{"formula": "Cl-doped wurtzite CdSe (P6₃mc) with Cl on 1.39% of the Se sites (2.4×10²⁰ cm⁻³)", "case": "periodic array of neutral dopants, at the undoped r2SCAN+rVV10 lattice, no spin-orbit coupling", "xc": "TASK on r²SCAN geometries", "remark": "not checked against measurements", "shift of the valence band edge on doping (aligned at the host's cores) [eV]": -0.024, "spectral weight kept by the valence band edge [%]": 98, "share of the valence band edge on Cl [%]": 0.1, "shift of the conduction band edge on doping (aligned at the host's cores) [eV]": -0.046, "spectral weight kept by the conduction band edge [%]": 99, "share of the conduction band edge on Cl [%]": 0.4}